DFT results

r2SCAN meta-GGA run on B4GdV (space group Pbam, #55) (remark: metallic, and in good metals electrons carry most of the heat) finished: bulk/shear modulus ratio = 1.06, longitudinal speed of sound = 8.30 km/s, transverse sound velocity = 5.37 km/s, average sound velocity = 5.89 km/s, Debye temp. = 809 K, lower limit of lattice thermal conductivity = 2.3 W m⁻¹ K⁻¹
r2SCAN meta-GGA run on BiPtScO6 (space group P42nm) finished: bulk/shear modulus ratio = 2.44, longitudinal speed of sound = 5.95 km/s, transverse sound velocity = 3.06 km/s, average sound velocity = 3.43 km/s, Debye temp. = 443 K, lower limit of lattice thermal conductivity = 1.3 W m⁻¹ K⁻¹
r2SCAN meta-GGA run on AlGa4Ir5 (space group P4/mmm, #123) (remark: metallic, and in good metals electrons carry most of the heat) finished: bulk/shear modulus ratio = 4.56, longitudinal speed of sound = 4.54 km/s, transverse sound velocity = 1.87 km/s, average sound velocity = 2.12 km/s, Debye temp. = 263 K, lower limit of lattice thermal conductivity = 0.80 W m⁻¹ K⁻¹
r2SCAN meta-GGA run on ScF3 (space group Pm-3m) finished: bulk/shear modulus ratio = 2.25, longitudinal speed of sound = 7.80 km/s, transverse sound velocity = 4.12 km/s, average sound velocity = 4.60 km/s, Debye temp. = 540 K, lower limit of lattice thermal conductivity = 1.4 W m⁻¹ K⁻¹
r2SCAN meta-GGA run on CrMn2NSb (space group P4/mmm, #123) (remark: metallic, and in good metals electrons carry most of the heat) finished: bulk/shear modulus ratio = 1.72, longitudinal speed of sound = 4.89 km/s, transverse sound velocity = 2.80 km/s, average sound velocity = 3.11 km/s, Debye temp. = 380 K, lower limit of lattice thermal conductivity = 0.98 W m⁻¹ K⁻¹
r2SCAN meta-GGA run on Ga6LaPt4 (space group P-6m2, #187) (remark: metallic, and in good metals electrons carry most of the heat) finished: bulk/shear modulus ratio = 3.32, longitudinal speed of sound = 4.14 km/s, transverse sound velocity = 1.92 km/s, average sound velocity = 2.16 km/s, Debye temp. = 249 K, lower limit of lattice thermal conductivity = 0.66 W m⁻¹ K⁻¹
r2SCAN meta-GGA run on As2Cr3Fe3Si (space group P-62m, #189) (remark: metallic, and in good metals electrons carry most of the heat) finished: bulk/shear modulus ratio = 1.71, longitudinal speed of sound = 5.54 km/s, transverse sound velocity = 3.18 km/s, average sound velocity = 3.53 km/s, Debye temp. = 444 K, lower limit of lattice thermal conductivity = 1.2 W m⁻¹ K⁻¹
r2SCAN meta-GGA run on HfTi2Mo (space group Immm) (remark: metallic, and in good metals electrons carry most of the heat) finished: bulk/shear modulus ratio = 2.22, longitudinal speed of sound = 4.96 km/s, transverse sound velocity = 2.63 km/s, average sound velocity = 2.94 km/s, Debye temp. = 334 K, lower limit of lattice thermal conductivity = 0.83 W m⁻¹ K⁻¹